First-principles data

At the DFT-PBEsol level, the (100) facet of tetragonal InZnZr<sub>2</sub> (I4/mmm) (10.8 Å slab) shows a workfunction of 3.90 eV.
According to DFT-r2SCAN, the (110) facet of monoclinic AsMoP (C2/m) (5.9 Å slab) has a workfunction of 4.83 eV.
At the DFT-PBEsol level, the (110) facet of tetragonal Ir<sub>5</sub>Sc<sub>4</sub>Ti (P4/mmm) (8.7 Å slab) shows a workfunction of 4.26 eV.
According to DFT-HSE06, the (110) surface of ScTi4In5 (P4/mmm) (8.5 Å film) has a workfunction of 3.94 eV.